compound; space group; theory; calculated E_g^dir − E_g (DD-RSH-CAM) [eV]
monoclinic BaW₂O₇; #15; DD-RSH-CAM with spin-orbit coupling; 0.08
NaSbO(O2); C2/m; DD-RSH-CAM with spin-orbit coupling; 0.00
ScIn(BO3)2; R-3; DD-RSH-CAM with spin-orbit coupling; 0.30
ilmenite-type magnesium metasilicate; -; DD-RSH-CAM; 0.09